monoclinic W<sub>3</sub>Al<sub>4</sub>Ge<sub>2</sub> (C2, monoclinic); r2SCAN; 44 component of the elastic stiffness tensor in Voigt notation: 66.1 GPa; 55 component of the elastic stiffness tensor in Voigt notation: 78.3 GPa; 66 component of the elastic stiffness tensor in Voigt notation: 137 GPa; 15 component of the elastic stiffness tensor in Voigt notation: -1.0 GPa; 25 component of the elastic stiffness tensor in Voigt notation: 3.5 GPa; 35 component of the elastic stiffness tensor in Voigt notation: 19.5 GPa
Ce1 Cl4 Cs2 F2 (#12); r²SCAN+rVV10; valence-band separation E<sub>v1</sub> − E<sub>v2</sub>: 0.00 eV
orthorhombic Zr<sub>2</sub>Zn<sub>2</sub>Ga (Cmmm, orthorhombic); r2SCAN; shear modulus: 67.2 GPa; Young modulus: 169 GPa; Poisson's ratio: 0.26; ρ: 7.24 g cm⁻³; bulk modulus (K): 115 GPa; universal anisotropy index A^U: 0.36
trigonal KNaNbCl<sub>6</sub> (P-31c, trigonal); r²SCAN+rVV10 shifted to the HSE06 gap; computed excess of the optical onset over the energy gap: 0.15 eV; energy at which direct absorption first reaches 10 per micrometre: 4.58 eV; optical absorption coefficient for vertical transitions at a wavelength of 589 nm: 0.00 per μm; ideal solar cell efficiency for a 0.5 μm thick absorber with direct absorption only: 8.5 %
rhombohedral V<sub>2</sub>CSe<sub>2</sub> (R-3m, rhombohedral); r²SCAN+rVV10; mean Bader effective charge Q<sub>B</sub> of V: 1.46 e; mean Bader effective charge Q<sub>B</sub> of C: -1.76 e; mean Bader effective charge Q<sub>B</sub> of Se: -0.58 e
Ba4SnGe (C2/c); r2SCAN; μ<sub>0M</sub>: 0.027 T; electron spin polarisation at ε<sub>F</sub>: 68 %
tetragonal SrPd<sub>4</sub>Si<sub>2</sub> (P4<sub>2</sub>/mnm, tetragonal); r2SCAN; optical dielectric constant (real part, 633 nm): -10; imaginary part of the dielectric constant at a wavelength of 633 nm: 16
tetragonal Cs<sub>4</sub>RbPu<sub>3</sub>O<sub>12</sub> (I4/mmm, tetragonal); r2SCAN; μ<sub>0M</sub>: 0.097 T